orthorhombic Ni2IrS4 (nickel iridium sulfide) (Imma) by r²SCAN -> worst-axis ρ0λ 30.7 ×10⁻¹⁶ Ω m², transport spin polarization -60 %
tetragonal CsTlSeO4 (I-4) by r²SCAN+rVV10 -> computed electronic band gap 4.36 eV
AgAu6 (P4/mmm) by r²SCAN -> worst-axis ρ0λ 17.4 ×10⁻¹⁶ Ω m²
trigonal NaNpPd2P2 (sodium neptunium palladium phosphide) (P-3m1) by r²SCAN -> magnitude of ms(Np) with SOC 3.38 μ_B
orthorhombic OsSbAs (Pmn21) by HSE -> computed electronic band gap 1.08 eV
hexagonal Ti-Ga compound Ti5Ga (P-62m) by r²SCAN -> K0 122 GPa
trigonal PbCu2SiS4 (P3221) by HSE -> computed Eg (direct) 2.55 eV, computed energy gap including spin-orbit interaction 1.44 eV, computed minimum direct band gap with spin-orbit coupling 1.65 eV; vs experimental value: PbCu2SiS4 (α, trigonal): band gap = 1.69 eV
ScPd2In3 (Pmc21) by r²SCAN -> number of electrons in occupied 5p states per In atom 2.1, In 5p-band center vs. EF (occupied states) -3.34 eV
tetragonal PrCoSb2 (praseodymium cobalt antimonide) (P4/nmm) by r²SCAN -> nearest-neighbour bond length d(Co–Sb) 2.55 Å, shortest Sb–Sb bond length 3.11 Å, nearest-neighbour bond length d(Pr–Co) 3.25 Å
chalcopyrite MgSnSb2 by r²SCAN + SOC -> spin-orbit split-off energy 0.65 eV, magnitude of the valence-band spin splitting 1 meV, k-linear spin-splitting coefficient of the valence band 0.17 eV Å, spin splitting ΔCB 1 meV, spin-splitting parameter α of the conduction band 0.25 eV Å
monoclinic Sb2Se3 (C2/m) by HSE -> computed electronic band gap 0.83 eV; vs experimental value: Sb2Se3 (orthorhombic, Pnma): band gap = 1.2 eV (0 K, approximate)
ZnGa4 (P4/mmm) by r²SCAN -> Drude plasma energy ħΩ_p 8.28 eV, rms Fermi velocity ⟨v_F²⟩^(1/2) 11.5 ×10⁵ m/s, ρλ 8.73 ×10⁻¹⁶ Ω m², lowest plasma frequency ωp 7.69 eV, plasma frequency along the direction where it is highest 9.35 eV, resistivity–mean free path product along the best axis 6.93 ×10⁻¹⁶ Ω m²
orthorhombic Ag6Au5Sb (silver gold antimonide) (Immm) by r²SCAN -> CIELAB lightness L* 89, CIELAB a* (+ red, − green) -2, CIELAB b* 7, C* 7
tetragonal K2MgCdSb2 (potassium magnesium cadmium antimonide) (P-4m2) by r²SCAN+rVV10 -> main component Vzz of the EFG tensor at K 0.41 ×10²¹ V/m², quadrupole asymmetry parameter for potassium 0.72, absolute value of the nuclear quadrupole coupling constant of potassium 0.597 MHz, highest ν_NQR(K) 0.324 MHz, main component Vzz of the EFG tensor at Mg -0.194 ×10²¹ V/m², quadrupole asymmetry parameter for magnesium 0.00
monoclinic BaSO3 (P21/m) by r²SCAN shifted to the HSE06 gap -> direct absorption onset at α = 1 μm⁻¹ 5.94 eV, computed onset–gap separation (E_onset − E_gap) 0.09 eV, direct absorption onset at α = 10 μm⁻¹ 6.55 eV, direct contribution to the absorption coefficient at 589 nm 0.00 per μm, ideal solar cell efficiency η (thickness L = 0.5 μm, direct absorption) 0.0 %
TiNb3C2P2 (P3m1) by r²SCAN -> cell volume per atom 13.4 Å³ per atom
orthorhombic AgSnP14 (silver tin phosphide) (Pnma) by r²SCAN -> heat of formation -0.02 eV/atom
SrCoF6 (C2/m) by HSE -> computed electronic band gap 3.66 eV
orthorhombic Cs2AgP (cesium silver phosphide) (Cmcm) by r²SCAN+rVV10 shifted to the HSE06 gap -> refractive index along the a axis at 589 nm 2.57, nb(589 nm) 3.39, refractive index n in the crystallographic c direction at λ = 589 nm 3.41
cubic Sn-Bi compound Sn3Bi4 (P-43m) by r²SCAN+rVV10 -> conduction-band effective mass 0.08 m0
MgZrN2 (I41/amd) by r²SCAN -> conduction-band effective mass 0.29 m0
trigonal Pd-Cu-Au compound Pd7Cu4Au (P-3m1) by r²SCAN -> CIELAB lightness L* 82, CIELAB a* (+ red, − green) 1, CIELAB b* 6, C* 6
rhombohedral AgSeS (R3m) by r²SCAN -> nearest-neighbour bond length d(Se–S) 2.16 Å, nearest-neighbour bond length d(Ag–S) 2.64 Å
InZr3N2 (P63/mmc) by r²SCAN -> C11 316 GPa, C12 82.7 GPa, C13 114 GPa, C33 273 GPa, C44 103 GPa
triclinic C41H35FeNP2 (P1), 57Fe Mössbauer spectroscopy by r²SCAN+rVV10 -> isomer shift at Fe nuclei relative to bcc Fe 0.08 mm/s, quadrupole splitting (QS) at the Fe site 1.29 mm/s, main component Vzz of the EFG tensor at Fe 7.43 ×10²¹ V/m², quadrupole asymmetry parameter for iron 0.53
trigonal CaCuMgF6 (calcium copper magnesium fluoride) (P-31c) by HSE -> computed Eg (direct) 4.49 eV
monoclinic Ba3CoMn2O9 (barium cobalt manganese oxide) (C2/m) by r²SCAN+U -> elastic shear modulus 67.2 GPa, modulus of elasticity in tension 170 GPa, Poisson's ratio 0.26, calculated density 6.24 g/cm^3, bulk modulus under hydrostatic loading 120 GPa, universal elastic anisotropy index 0.47
tetragonal V-Ni-Pt compound VNiPt2 (I4/mmm) by r²SCAN -> real part of the dielectric function at 633 nm 6.5, ε2 at 633 nm 40
tetragonal MgPd14Sb (magnesium palladium antimonide) (P4/mmm) by r²SCAN -> cell volume per atom 15.2 Å³ per atom
tetragonal Mg-V-Ru compound MgV2Ru3 (P4/mmm) by r²SCAN -> Drude plasma energy ħΩ_p 3.08 eV, rms Fermi velocity ⟨v_F²⟩^(1/2) 3.40 ×10⁵ m/s, ρλ 23.4 ×10⁻¹⁶ Ω m², lowest plasma frequency ωp 1.62 eV, plasma frequency along the direction where it is highest 3.60 eV, resistivity–mean free path product along the best axis 16.7 ×10⁻¹⁶ Ω m²
double perovskite Sr2NiIrO6 (P21/c) by r²SCAN+U -> Curie–Weiss temperature -46 K
trigonal SrZnAsH (P3m1) by r²SCAN shifted to the HSE06 gap -> computed onset–gap separation (E_onset − E_gap) 0.25 eV, direct absorption onset at α = 10 μm⁻¹ 2.67 eV, direct contribution to the absorption coefficient at 589 nm 0.00 per μm, ideal solar cell efficiency η (thickness L = 0.5 μm, direct absorption) 14.9 %